ZrMo2C2 (space group R-3m)
functional: r2SCAN
formation enthalpy: -0.4 eV atom⁻¹

LaBi5Se4S4 (space group R-3m)
functional: r2SCAN+rVV10
mass per unit volume: 6.81 g cm⁻³
decomposition energy (negative if stable): 174 meV per atom
cohesion energy: 3.49 eV atom⁻¹
electronic DOS g(E_F): 0.39 per eV per atom

Ta12Nb3Hg3N7 (space group P-31m)
functional: r2SCAN
formation enthalpy: -0.8 eV atom⁻¹

Li3YIn2S6 (131) surface (space group C2/m), against: water
functional: band alignment (HSE06, as a correction to r2SCAN+rVV10)
remark: about 1.0 eV less on a face of like energy
OER driving force of photogenerated holes at pH 7 from HSE06: 0.74 eV
min(HER margin, OER margin) at pH = 7 (HSE06, most stable surface): 0.74 eV

ordered InSe0.5S0.5 (110) surface (space group Pmn21)
functional: r2SCAN+rVV10
E_vac − E_VBM: 5.6 eV

Be2BPN4 (space group Pc)
functional: r2SCAN
cell volume per atom: 7 Å^3/atom

In2TeS4 (space group I4/m)
functional: DD-r2SCANH with spin-orbit coupling
difference between the lowest direct and fundamental band gaps (E_dir − E_g) in DD-r2SCANH: 0.32 eV

K2Sc12Ge3PS11 (space group C2)
functional: r2SCAN
formation enthalpy: -1.9 eV atom⁻¹